Relaxed structures from a DFT study of O on As's site at the As core of the 30° Shockley partial in BAs (F-43m)

They can include metastable forms and reference structures, such as a clean host or a free molecule. Learned potentials proposed many of the starting structures, and made any amorphous part.

The defect in the dipole's cell (As287B288O, charge -1), relaxed in r2SCAN:
576
Lattice="18.0959 -16.6167 0.8433 17.1672 16.6167 -0.6945 0 0 13.5337" pbc="T T T"
As 10.554 7.947 -0.269
B 12.528 8.634 -0.171
B 24.26 8.668 -0.207
B 14.585 3.108 -0.061
As 14.529 5.179 -0.117
As 20.401 5.184 -0.093
B 16.485 5.867 -0.093
B 22.339 5.888 -0.136
As 16.465 7.938 -0.105
As 22.321 7.953 -0.144
B 18.42 8.626 -0.1
As 12.544 10.719 -0.148
As 18.426 10.697 -0.076
B 14.521 11.398 -0.085
B 20.378 11.385 -0.096
As 18.512 2.415 -0.022
B 20.447 3.114 -0.047
As 14.569 13.474 -0.016
As 20.408 13.452 -0.047
B 16.543 14.166 0.01
As 10.862 -0.375 0.092
B 12.799 0.345 0.066
B 18.597 0.342 0.064
B 22.655 -2.408 0.222
B 10.916 -2.441 0.251
As 24.71 -5.859 0.379
B 9.01 -5.155 0.435
As 8.967 -3.055 0.444
As 26.686 -3.018 0.421
As 7.085 -5.895 0.507
B 26.681 -5.132 0.47
B 5.187 -2.496 0.593
As 5.381 -0.43 0.733
B 28.706 -2.373 0.774
B 3.451 0.319 0.828
As 34.771 -0.357 0.977
B 32.857 0.353 1.022
As 3.585 2.404 1.01
B 5.601 3.038 1.103
As 28.853 -0.292 1.156
As 5.617 5.14 1.17
B 29.114 3.192 1.297
As 29.137 5.243 1.325
B 7.589 5.84 1.319
B 25.251 5.927 1.445
B 9.566 8.657 1.388
As 9.601 2.357 1.48
As 27.181 2.528 1.488
As 11.555 5.161 1.492
As 23.322 5.203 1.541
As 13.512 7.94 1.538
As 25.236 7.978 1.452
As 21.436 2.424 1.644
B 11.617 3.071 1.558
B 23.361 3.134 1.582
As 17.471 5.176 1.609
B 13.527 5.857 1.555
B 19.418 5.868 1.599
As 19.397 7.937 1.589
B 15.48 8.626 1.582
B 21.343 8.631 1.56
As 15.492 10.704 1.608
As 21.339 10.695 1.582
B 17.456 11.391 1.627
B 21.533 0.351 1.727
As 15.577 2.413 1.657
B 17.521 3.105 1.657
As 17.5 13.466 1.687
B 19.462 14.154 1.679
B 17.756 -13.477 1.848
As 13.74 -0.357 1.787
As 19.601 -0.349 1.759
As 25.398 -0.292 1.752
B 15.676 0.342 1.762
B 10.085 0.405 1.764
As 15.795 -14.172 1.856
As 17.802 -11.405 1.908
B 19.767 -10.72 1.927
B 15.865 -7.942 1.946
As 15.848 -5.874 1.932
B 17.796 -5.185 1.921
As 11.893 -3.123 1.94
As 17.751 -3.114 1.87
B 13.827 -2.429 1.879
B 19.696 -2.422 1.868
B 13.914 -10.692 1.959
As 13.917 -8.629 1.977
As 19.782 -8.644 1.95
B 21.748 -7.96 1.993
As 21.739 -5.878 1.973
B 11.933 -5.19 1.986
B 23.7 -5.176 2.035
As 23.667 -3.095 1.964
B 25.619 -2.357 2.021
As 25.697 -8.672 2.138
B 10.012 -7.941 2.074
As 9.99 -5.876 2.081
As 27.676 -5.857 2.207
B 6.116 -5.232 2.226
B 7.908 -2.215 2.233
B 27.166 0.574 2.173
As 6.087 -3.181 2.281
B 29.662 -5.194 2.376
O 7.748 -0.777 2.378
As 29.704 -3.112 2.45
B 31.707 -2.44 2.527
As 2.418 -0.371 2.491
B 6.537 0.003 2.46
B 0.488 0.342 2.54
As 31.902 -0.353 2.696
B 30.026 0.352 2.777
As 6.628 2.249 2.783
As 30.081 2.457 2.928
B 28.164 5.94 3.035
B 8.583 3.02 3.107
B 26.208 3.295 3.139
As 8.583 5.128 3.056
As 26.206 5.3 3.132
As 10.554 7.948 3.115
B 10.554 5.849 3.15
B 22.343 5.88 3.246
As 22.32 7.944 3.238
B 12.526 8.636 3.216
B 24.264 8.64 3.176
As 12.542 10.723 3.239
As 12.616 2.399 3.303
As 24.327 2.463 3.278
B 14.572 3.1 3.324
B 20.452 3.11 3.334
As 14.523 5.173 3.268
As 20.404 5.18 3.289
B 16.48 5.863 3.29
As 16.462 7.935 3.278
B 18.416 8.624 3.284
As 18.422 10.694 3.309
B 14.518 11.4 3.303
B 20.371 11.382 3.294
B 18.612 0.343 3.442
B 24.362 0.371 3.389
As 18.516 2.414 3.359
As 20.391 13.449 3.358
As 14.563 13.476 3.374
B 16.539 14.166 3.398
As 18.716 -14.184 3.522
B 20.698 -13.496 3.546
B 16.757 -2.423 3.548
As 10.744 -0.397 3.534
As 16.675 -0.351 3.461
As 22.478 -0.336 3.456
B 12.719 0.333 3.451
B 14.85 -13.462 3.574
As 14.881 -11.393 3.629
As 20.743 -11.421 3.615
B 16.833 -10.707 3.609
As 16.843 -8.636 3.632
B 18.799 -7.95 3.636
As 18.785 -5.878 3.622
B 14.863 -5.185 3.622
B 20.74 -5.189 3.643
As 14.818 -3.116 3.574
As 20.695 -3.116 3.585
B 10.897 -2.459 3.634
B 22.641 -2.408 3.608
B 22.723 -10.747 3.679
As 22.739 -8.657 3.699
As 10.995 -8.626 3.742
B 12.939 -7.938 3.678
As 12.92 -5.875 3.666
B 24.709 -7.96 3.795
As 24.713 -5.861 3.76
B 9.007 -5.192 3.787
As 8.962 -3.115 3.8
As 26.701 -3.032 3.798
As 7.082 -5.919 3.889
B 26.687 -5.14 3.851
B 5.158 -2.493 4.024
B 27.228 0.57 3.997
B 28.734 -2.39 4.136
As 5.313 -0.417 4.134
B 3.404 0.327 4.188
As 34.758 -0.356 4.376
As 28.984 -0.315 4.416
B 32.833 0.351 4.427
As 3.573 2.41 4.381
B 5.588 3.054 4.444
As 5.611 5.152 4.528
B 29.133 3.2 4.644
As 27.213 2.519 4.717
As 29.144 5.246 4.693
B 7.585 5.842 4.699
B 9.564 8.658 4.773
As 9.624 2.35 4.888
B 11.592 3.08 4.949
As 11.559 5.161 4.879
As 23.32 5.201 4.933
B 13.525 5.861 4.94
B 25.25 5.924 4.857
As 13.514 7.94 4.922
As 25.237 7.972 4.856
B 21.339 8.621 4.943
As 25.524 -0.278 5.011
As 15.576 2.411 5.037
As 21.432 2.423 5.036
B 17.521 3.103 5.037
B 23.355 3.134 4.973
As 17.47 5.174 4.991
B 19.417 5.865 4.981
As 19.394 7.932 4.971
B 15.48 8.626 4.966
As 15.492 10.701 4.991
As 21.335 10.682 4.967
B 17.454 11.39 5.011
B 15.673 0.341 5.128
B 21.515 0.35 5.134
As 17.492 13.464 5.074
B 19.445 14.158 5.068
As 15.789 -14.173 5.244
B 17.752 -13.478 5.232
As 13.738 -0.362 5.156
As 19.592 -0.35 5.158
B 9.757 0.3 5.231
As 17.799 -11.405 5.29
B 13.917 -10.689 5.336
B 19.765 -10.719 5.306
As 19.782 -8.643 5.331
B 15.866 -7.942 5.327
As 15.848 -5.875 5.314
B 17.795 -5.186 5.303
As 11.898 -3.132 5.32
As 17.75 -3.116 5.253
As 23.68 -3.083 5.341
B 13.829 -2.432 5.258
B 19.694 -2.423 5.252
As 13.919 -8.628 5.356
B 21.749 -7.957 5.373
As 10 -5.903 5.449
As 21.742 -5.874 5.354
B 11.937 -5.199 5.365
B 23.707 -5.17 5.415
B 25.644 -2.344 5.383
As 25.695 -8.671 5.52
B 10.017 -7.958 5.451
As 27.673 -5.855 5.593
B 6.109 -5.255 5.613
B 8.036 -2.538 5.571
As 6.111 -3.208 5.665
B 29.655 -5.188 5.765
As 29.691 -3.101 5.845
B 31.688 -2.432 5.918
As 2.401 -0.365 5.869
B 0.489 0.346 5.919
B 6.229 0.311 5.864
As 8.037 -0.549 5.982
As 31.806 -0.339 6.108
B 29.856 0.388 6.197
As 6.528 2.372 6.171
As 30.031 2.473 6.317
As 8.573 5.13 6.442
B 28.174 5.916 6.414
B 8.564 3.023 6.48
B 26.269 3.121 6.511
As 26.242 5.205 6.509
B 10.551 5.849 6.533
As 10.552 7.946 6.499
B 22.337 5.878 6.63
As 22.317 7.94 6.622
B 12.526 8.634 6.597
B 24.257 8.643 6.56
As 12.543 10.719 6.619
B 24.512 0.383 6.738
As 12.628 2.399 6.681
As 18.511 2.413 6.743
As 24.349 2.443 6.653
B 14.577 3.103 6.706
B 20.445 3.11 6.718
As 14.527 5.176 6.651
As 20.399 5.179 6.673
B 16.483 5.865 6.674
As 16.463 7.937 6.662
B 18.418 8.624 6.668
As 18.422 10.695 6.693
B 14.518 11.398 6.683
B 20.373 11.383 6.677
As 20.397 13.454 6.734
As 16.666 -0.354 6.84
As 22.559 -0.338 6.817
B 12.78 0.328 6.843
B 18.594 0.34 6.823
As 14.564 13.474 6.752
B 16.535 14.167 6.778
As 18.716 -14.18 6.903
B 20.694 -13.488 6.925
B 16.757 -2.425 6.929
As 10.87 -0.382 6.913
B 14.827 -13.467 6.961
As 14.871 -11.395 7.013
As 20.741 -11.415 6.996
B 16.828 -10.709 6.992
As 16.84 -8.637 7.015
B 18.798 -7.95 7.018
As 12.922 -5.885 7.049
As 18.785 -5.877 7.004
B 14.863 -5.189 7.004
B 20.743 -5.187 7.025
As 14.821 -3.121 6.955
As 20.701 -3.111 6.966
B 10.924 -2.464 7.024
B 22.655 -2.409 6.988
B 22.72 -10.745 7.054
As 22.737 -8.655 7.078
As 10.997 -8.646 7.123
B 12.94 -7.948 7.061
As 24.71 -5.858 7.144
B 24.707 -7.958 7.177
B 9.046 -5.283 7.182
B 26.681 -5.132 7.236
As 9.03 -3.257 7.184
As 26.686 -3.017 7.187
As 7.087 -5.931 7.274
B 5.172 -2.474 7.387
B 28.706 -2.372 7.541
As 5.223 -0.373 7.517
B 3.335 0.343 7.596
As 34.762 -0.355 7.739
B 32.851 0.355 7.786
As 3.545 2.426 7.775
As 28.855 -0.291 7.923
B 5.551 3.104 7.85
As 5.595 5.18 7.924
B 29.114 3.194 8.065
As 29.136 5.246 8.093
B 7.58 5.851 8.084
B 25.252 5.916 8.212
As 25.241 7.962 8.219
B 9.565 8.66 8.155
As 9.644 2.359 8.261
As 27.181 2.529 8.255
B 11.607 3.088 8.325
B 23.36 3.13 8.349
As 11.564 5.167 8.259
As 23.322 5.196 8.308
B 13.529 5.865 8.322
As 13.516 7.944 8.305
B 15.481 8.63 8.349
B 21.341 8.622 8.327
As 21.339 10.683 8.348
As 15.582 2.412 8.421
As 21.436 2.421 8.411
B 17.524 3.105 8.422
As 17.473 5.175 8.375
B 19.418 5.866 8.365
As 19.396 7.933 8.355
As 15.491 10.705 8.376
B 17.453 11.393 8.394
B 19.446 14.16 8.449
As 13.774 -0.361 8.545
As 19.599 -0.351 8.522
As 25.398 -0.292 8.519
B 15.693 0.34 8.521
B 21.531 0.349 8.492
As 17.491 13.467 8.457
As 15.792 -14.171 8.621
B 17.752 -13.475 8.611
As 17.751 -3.116 8.635
B 13.844 -2.434 8.642
B 19.696 -2.424 8.633
B 9.886 0.314 8.595
As 17.799 -11.403 8.673
B 13.914 -10.692 8.726
B 19.764 -10.717 8.69
As 13.916 -8.629 8.744
As 19.78 -8.642 8.715
B 15.865 -7.943 8.712
As 15.847 -5.876 8.698
As 21.738 -5.878 8.738
B 17.796 -5.187 8.687
As 11.918 -3.142 8.705
As 23.666 -3.094 8.73
B 10.028 -7.985 8.84
B 21.746 -7.959 8.756
As 10.022 -5.945 8.845
B 11.948 -5.21 8.752
B 23.7 -5.176 8.801
B 25.619 -2.357 8.787
As 8.069 -0.564 8.836
As 25.694 -8.666 8.904
B 8.063 -2.589 8.889
B 27.167 0.575 8.941
As 27.676 -5.856 8.973
B 6.114 -5.254 8.989
As 6.119 -3.202 9.033
B 29.661 -5.192 9.143
As 29.703 -3.111 9.218
B 6.265 0.319 9.197
B 31.705 -2.439 9.295
As 2.367 -0.362 9.27
B 0.455 0.347 9.316
As 31.904 -0.352 9.466
B 30.027 0.353 9.546
As 6.544 2.379 9.539
As 30.081 2.459 9.697
As 8.577 5.134 9.82
B 28.165 5.939 9.812
B 8.577 3.027 9.852
B 26.208 3.294 9.908
As 26.206 5.299 9.903
B 10.554 5.852 9.913
As 10.553 7.95 9.882
B 24.267 8.628 9.94
As 24.326 2.462 10.046
As 14.53 5.178 10.033
B 22.344 5.877 10.013
As 16.465 7.939 10.045
As 22.322 7.938 10.004
B 12.527 8.638 9.982
As 12.541 10.724 10.006
As 12.636 2.403 10.06
As 18.518 2.414 10.126
B 14.583 3.107 10.088
B 20.452 3.109 10.101
As 20.404 5.178 10.056
B 16.485 5.867 10.057
B 18.42 8.627 10.051
As 18.425 10.698 10.074
B 14.517 11.401 10.071
B 20.377 11.386 10.055
As 14.561 13.477 10.142
As 20.407 13.457 10.109
As 16.684 -0.352 10.227
As 22.476 -0.337 10.224
B 12.799 0.333 10.216
B 18.616 0.342 10.209
B 24.361 0.371 10.157
B 16.535 14.167 10.167
As 18.702 -14.179 10.293
B 14.85 -13.461 10.343
B 20.679 -13.482 10.318
As 14.826 -3.12 10.342
B 16.762 -2.424 10.316
As 10.897 -0.378 10.284
As 14.881 -11.392 10.397
As 20.734 -11.411 10.384
B 16.833 -10.707 10.378
B 22.712 -10.732 10.448
As 16.842 -8.636 10.4
B 18.798 -7.951 10.404
As 12.924 -5.88 10.44
As 18.784 -5.878 10.39
B 14.866 -5.187 10.392
B 20.739 -5.191 10.411
As 20.694 -3.117 10.353
B 10.935 -2.46 10.394
B 22.64 -2.408 10.376
As 10.998 -8.629 10.524
As 22.734 -8.649 10.468
B 12.942 -7.941 10.45
As 24.712 -5.858 10.528
B 9.05 -5.277 10.55
As 9.039 -3.246 10.544
B 24.707 -7.956 10.562
B 26.687 -5.139 10.618
As 26.7 -3.031 10.565
As 7.095 -5.936 10.65
B 5.185 -2.471 10.757
B 27.228 0.57 10.766
B 28.733 -2.39 10.904
As 5.268 -0.375 10.88
B 3.366 0.34 10.964
As 34.755 -0.356 11.157
As 28.985 -0.315 11.184
B 32.832 0.352 11.204
As 3.555 2.422 11.154
B 5.563 3.091 11.23
As 5.601 5.172 11.306
B 29.133 3.201 11.415
As 27.213 2.519 11.486
As 29.144 5.247 11.468
B 7.583 5.848 11.464
B 9.565 8.659 11.54
As 9.654 2.362 11.631
As 11.568 5.17 11.639
B 25.25 5.928 11.627
As 25.237 7.978 11.629
B 11.611 3.094 11.703
B 23.355 3.135 11.742
As 23.32 5.203 11.702
B 13.532 5.867 11.704
B 19.42 5.868 11.747
As 13.518 7.944 11.688
As 19.398 7.936 11.737
B 15.483 8.63 11.732
B 21.344 8.627 11.707
As 21.343 10.689 11.727
As 8.066 -0.543 11.822
As 25.523 -0.278 11.779
As 15.584 2.414 11.803
As 21.432 2.424 11.804
B 17.526 3.107 11.805
As 17.474 5.177 11.757
As 15.495 10.704 11.758
B 17.458 11.392 11.776
As 17.5 13.466 11.836
B 19.458 14.159 11.826
As 13.774 -0.359 11.925
As 19.591 -0.35 11.928
B 9.881 0.317 11.929
B 15.697 0.343 11.906
B 21.514 0.35 11.902
As 15.788 -14.172 12.016
B 17.751 -13.477 12.006
As 17.75 -3.115 12.023
B 13.839 -2.43 12.028
B 19.694 -2.423 12.022
As 17.799 -11.405 12.062
B 13.918 -10.689 12.107
B 19.765 -10.719 12.081
As 13.919 -8.627 12.129
As 19.782 -8.642 12.102
B 21.749 -7.958 12.147
B 15.866 -7.942 12.097
As 15.848 -5.874 12.085
As 21.742 -5.875 12.125
B 11.94 -5.195 12.141
B 17.796 -5.186 12.073
As 11.906 -3.129 12.092
As 23.679 -3.083 12.109
B 10.015 -7.946 12.243
B 23.707 -5.17 12.183
B 8.07 -2.525 12.228
B 25.643 -2.344 12.151
As 25.695 -8.667 12.288
As 9.999 -5.885 12.253
As 27.673 -5.854 12.361
B 6.12 -5.244 12.361
As 6.137 -3.196 12.398
B 29.656 -5.187 12.532
As 29.691 -3.101 12.613
B 6.362 0.293 12.578
B 31.688 -2.432 12.687
As 2.426 -0.367 12.657
B 0.507 0.344 12.702
As 31.805 -0.34 12.88
As 6.556 2.356 12.917
B 29.856 0.387 12.967
As 30.032 2.47 13.086
B 8.57 3.024 13.213
As 8.579 5.132 13.201
B 28.172 5.923 13.189
B 26.269 3.124 13.279
As 26.241 5.209 13.278
B 10.554 5.848 13.295
As 12.634 2.406 13.439
As 24.349 2.445 13.421
B 24.512 0.384 13.505
As 16.668 -0.351 13.618
As 22.559 -0.337 13.585
As 18.722 -14.182 13.679
B 14.827 -13.468 13.731
B 20.701 -13.492 13.707
As 14.818 -3.117 13.728
As 20.702 -3.111 13.735
B 16.756 -2.423 13.701
As 14.872 -11.396 13.782
As 20.744 -11.419 13.771
B 22.725 -10.753 13.84
B 16.828 -10.71 13.763
As 16.842 -8.637 13.784
B 18.799 -7.95 13.788
B 12.938 -7.943 13.833
As 12.919 -5.878 13.823
As 18.786 -5.876 13.773
B 14.862 -5.186 13.776
B 20.743 -5.187 13.795
As 22.74 -8.66 13.856
As 10.993 -8.635 13.904
B 24.708 -7.959 13.947
